| Crystal | Symmetry | System | Functional | Remark | Result | expt. |
|---|---|---|---|---|---|---|
| ordered In$_{0.5}$Ga$_{0.5}$Sb | C222 | - | DFT-LDA | doubtful: it includes the strain energy of another functional's geometry | formation energy 0.01 eV/atom | - |
| NbVP$_{2}$ | Imm2 | - | revTPSS | doubtful | density of states within about 0.2 eV of the Fermi level 0.228 states/eV per atom | - |
| BaSrTi2O6 | P4/mmm | at 12 GPa | PET-MAD-S 1.6 (machine-learned potential) | - | volume 11.6 Å³/atom | - |
| anatase-type SnO$_{2}$ | - | -2% axial strain in the [110] direction | GGA-PBEsol | - | lattice constant a 3.996 Å; lattice constant c 10.32 Å; density 6.075 g/cm³; mean distance to the nearest neighbour 2.058 Å; shortest distance from Sn to its first shell of neighbours 2.058 Å; longest distance from Sn to its first shell of neighbours 2.088 Å | unstrained SnO2 (tetragonal, hexagonal or orthorhombic): density = 6.95 g/cm³ |
| Zr$_{3}$VC$_{2}$N$_{2}$ | R3m | - | r²SCAN | - | volume 11.7 Å³/atom | - |
| SrCaZr$_{2}$O$_{6}$ | P4/mmm | - | HSE | - | theoretical band gap 4.87 eV | - |
| Bi$_{2}$AsSb$_{3}$Se$_{4}$Te$_{5}$ | - | sheet, uniaxially strained by +1.2% along a shortest lattice vector | DFT-LDA | doubtful | ionization potential 5.20 eV | - |
| W3MoS8 | Imm2 | +2% uniaxial strain along [100] | MACE-MPA-0+D3(BJ) (machine-learned potential) | - | volume 18.2 Å³/atom | - |